Computed values

With PET-MAD-S 1.6 (machine-learned potential), we obtain for Ti4AlC2S (P-6m2) (remark: without LO-TO splitting) a highest Γ-point phonon frequency of 618 cm⁻¹.